B3LYP-D4/C-PCM predicts that the fifth transition state in the aqueous cleavage of the Si-O bond of SiF3-OSn(OH)3 (a cluster model of a silicate of Sn) by F⁻ (3 further explicit waters, etchant at 1 mol/L, associative path; at this point: Si-O breaks) has a Si–O_LG distance (LG: leaving group) of 2.896 Å and an abs(ν_imag) of 68 1/cm.
DFT (LDA) gives rutile TiO₂ with 4 P_Ti + 1 V_Ti per 16 f.u. (lowest arrangement found, stress-free, space group P1, the ideal rutile cell's axes a ≤ b) (remark: not checked against measurements; the rutile cell can't hold a distortion that may lower it) a length of lattice vector a of 4.642 Å, a unit-cell edge length b of 4.867 Å, a c-axis lattice constant of 2.859 Å, a cell volume per formula unit of 32.12 Å³ and a maximum deviation of the cell angles from 90° of 5.4 degrees.
DFT-HSE06 gives Ti_Hf–Oᵢ in baddeleyite-type HfO₂ (charge -1, spin 1/2, about C1 symmetry, nucleus: Hf with 8 O at 2.05 to 2.33 Å, 2.12 Å from the atom with the most spin) (remark: this charge is never the stable one) a Voronoi spin population of the atom of -0.015 electrons, a l = 0 projected spin population in the atom's PAW sphere of -0.001 electrons, a local p-channel spin population (PAW-sphere projection) of -0.001 electrons and a d contribution to the site's PAW-sphere spin magnetisation of -0.015 electrons.
DFT-r2SCAN gives an O atom (bonded to 3 Ga; 3.19 Å from the defect) at an O vacancy (charge +2; the missing O was bonded to 1 In and 2 Ga; nearest metals Ga at 2.1 Å, Ga at 2.4 Å, In at 2.5 Å, Ga at 3.6 Å and Ga at 3.6 Å) in amorphous In-Ga oxide (In:Ga = 1:5) (remark: such values missed their lab check; a learned potential made the glass; includes a lasting rearrangement of the glass; the sign means little, as η is near 1) an oxygen-17 quadrupolar coupling C_Q of 5.11 MHz and an EFG asymmetry parameter η of 0.92.